[scalar-relativistic r2SCAN] an isolated pair of neutral Kr and Mo atoms, lowest electronic state found, the interaction energy over the bare nuclei's repulsion (remark: not checked against measurements): V(r)/[Z₁Z₂e²/(4πε₀r)] at a separation of 1.3 Å = 0.00349, V(r)/[Z₁Z₂e²/(4πε₀r)] at a separation of 1.4 Å = 0.00255, V(r)/[Z₁Z₂e²/(4πε₀r)] at a separation of 1.5 Å = 0.00186, V(r)/[Z₁Z₂e²/(4πε₀r)] at a separation of 1.6 Å = 0.00136, V(r)/[Z₁Z₂e²/(4πε₀r)] at a separation of 1.8 Å = 0.000734, V(r)/[Z₁Z₂e²/(4πε₀r)] at a separation of 2 Å = 0.000422
[DFT (r2SCAN)] a-InGaZnO (In:Ga:Zn = 1:1:4), O atom (of a hydroxyl; neighbours Zn at 2.05 Å (which has 4 O), Zn at 2.05 Å (4 O), Zn at 2.15 Å (4 O); H at 0.987 Å; 0.99 Å from the defect) at interstitial H (charge +1; as a hydroxyl; nearest metals Zn at 2.5 Å, Zn at 2.5 Å, Zn at 2.6 Å, Zn at 2.7 Å and Ga at 3.2 Å) (remark: such values missed their lab check; a learned potential made the glass): ¹⁷O quadrupole coupling constant (C_Q) = -4.81 MHz, electric-field-gradient (EFG) asymmetry η = 0.33
[LDA on r2SCAN+rVV10 geometries] free-standing ZrO₂ slab (parent phase: polar orthorhombic Pca21, orientation: (100), cation layers: 6), polar axis c, 1×2 cell, bare, doped with 1 Al for Zr and 1 interstitial H per 51 Å² cell, dopants in the second cation layer (remark: not checked against measurements; the doped film is only metastable): dissolution energy of aluminium from α-alumina and H₂O, with monoclinic ZrO₂ as by-product = 0.001 eV per Al, dopant-induced shift in the vacuum-level step ΔE_vac (dopant side minus far side) = -0.30 eV
[r2SCAN+rVV10] hydroxylated wurtzite ZnO(0001), with 5.6 bridging OH per nm², band of the symmetric Si-C stretch of CH3 bonded to Si (one mode per cell) at the reacting site after the step O-H* + SiMe3(NMe2) → O-SiMe3* + HNMe2, 1.1 nm² cell (remark: not checked against measurements; the slab has an unscreened polarization field; the product may have lower forms): surface-normal component of the infrared intensity per cell = 0.0 km/mol
[rev-vdW-DF2] reaction Si₃H₈* → SiH₃SiH₂* + SiH₃* on Si-terminated PtSi(011) (axes b < a < c): length of the breaking Si-Si bond at the TS = 2.57 Å, magnitude of the imaginary vibrational wavenumber at the saddle point, slab kept rigid = 253 cm^-1, Bader charge on the adsorbate in the transition state (net) = 0.07 e, ZPE(TS) − ZPE(reactant state) = -0.05 eV
[HSE06 on r2SCAN geometries] a-InGaZnO (In:Ga:Zn = 2:1:2), O atom (bonded to 2 In, 1 Ga and 1 Zn at 1.82 to 2.40 Å), defect-free quenched configuration #1 (remark: such values missed their lab check; a learned potential made the glass): ¹⁷O quadrupole coupling constant (C_Q) = 3.49 MHz
[DFT (PBEsol)] ZnO (wurtzite), Li content 8.33% and B content 8.33% of cation sites, zero external stress, random alloy modelled by one Zn₄₀Li₄B₄O₄₈ SQS (remark: not checked against measurements): electromechanical coupling coefficient k_t² = 9.4 %
[ωB97M-V/SMD//B3LYP-D4] oxidative attack of H₂O₂ on the Ge–Te bond of the GeH₂(OH)–TeGeH₃ cluster model of GeTe in water, stepwise oxidative pathway, 1 M etchant, 3 added explicit waters (remark: this method missed its lab check; probably too high, as this functional overestimates saddles with a long O-O bond): Gibbs energy of the first transition state relative to the separated reactants (Te-O forms, O-O breaks and H transfer, 25 °C) = 121.7 kJ/mol
[B2GP-PLYP-D3(BJ)//ωB97X-D3(BJ)] the gas-phase dissociative ionization e⁻ + RhHCl → RhCl + H⁺ + 2 e⁻ (remark: not checked against measurements): thermochemical reaction threshold ΔE(0 K) = 16.03 eV
[HSE06-D3(BJ)//r2SCAN+rVV10 with a CCSD(T) cluster correction] H-terminated Si(111) (one H per surface Si atom), etch step (*Si)GeH2(OH) → *Si(OH) + GeH2(g) (GeH2 leaving), simulation box with 1.15 nm² in-plane area (remark: r2SCAN+rVV10 missed its lab check on barriers; the products lie above the transition state; the saddle covers only part of the step): energy barrier = 1.36 eV, effective activation energy Ea,eff (largest rise from any state to any subsequent state, desorption included) = 1.59 eV
[r2SCAN+rVV10] α-cristobalite SiO2(101) with 4.9 single silanols per nm², reaction O-H* + HfCp(NMe2)3 → O-Hf(C5H5)(NMe2)2* + HNMe2 (first ligand exchange), 1.63 nm² cell: d(H–N) at the TS (bond formed) = 1.30 Å, d(Hf–O) at the TS (bond formed) = 3.54 Å, R(O-H) in the transition-state geometry, bond broken = 1.20 Å, R(Hf-N) in the transition-state geometry, bond broken = 2.16 Å, lower-bound estimate of the transition structure's imaginary frequency = 549 cm^-1
[DFT (PBEsol)] Ge-doped tetragonal ZrO₂ (P42/nmc) with 12.5% of the cation sites substituted, zero external stress, random alloy modelled by one Zr₂₈Ge₄O₆₄ SQS (remark: the same calculation in r2SCAN+rVV10 missed its lab check; the monoclinic phase is strongly distorted; the tetragonal cell is distorted, and is tetragonal only on average): total energy relative to monoclinic = 0.0 meV per formula unit
[DFT (r2SCAN)] ScPt2Si in Cmcm, axes a < c < b: unit-cell edge length a = 3.703 Å, cell parameter along the b axis = 9.838 Å, lattice constant c = 6.972 Å
[harmonic transition-state theory on rev-vdW-DF2] the reaction H2* → 2 H* on Ni/Si-terminated NiSi(111) (remark: this method missed its lab check on barriers): log10(kf/s⁻¹) at 200 °C = 7.8, log10(kf/s⁻¹) at 300 °C = 8.0, log10(kf/s⁻¹) at 400 °C = 8.2, common logarithm of the rate constant of the back reaction in s⁻¹ per site, at 300 °C and unit coverages = 2.0, log10 of the reaction probability per gas-surface collision at 300 °C = -2.9
[DFT (r2SCAN)] amorphous In-Ga-Zn oxide (In:Ga:Zn = 3:1:1), O atom (bonded to 2 In and 1 Zn at 1.97 to 2.26 Å), defect-free, quenched sample 2 (remark: such values missed their lab check; a learned potential made the glass): ¹⁷O quadrupole coupling constant (C_Q) = 3.47 MHz, electric-field-gradient (EFG) asymmetry η = 0.43
[transition-state theory on r2SCAN-D4//PBE0-D3(BJ) with Lindemann falloff] gas-phase reaction SiH3Br → SiHBr + H2 (remark: the same calculation in ωB97M-V missed its lab check on main-group rates): log10 of the pressure-dependent rate constant in s⁻¹ at 300 °C and 100 Pa of N₂ = -9.3